Calculated properties

At the LDA level, monoclinic ReSTe (space group Cm) (remark: doubtful: it includes the strain energy of another functional's geometry) shows a formation energy per atom of -0.19 eV atom⁻¹.
At the r2SCAN level, rhombohedral magnesium lead selenide (MgPb4Se5) (space group R-3m) shows a formation energy per atom of -0.81 eV atom⁻¹.
At the r2SCAN level, orthorhombic intermetallic NiAu4Cu3 (space group Pmmm) shows a formation energy per atom of -0.01 eV atom⁻¹.
According to PBEsol, rhombohedral In5Ga2NSb6 (space group R3m) has a formation energy per atom of 0.06 eV atom⁻¹.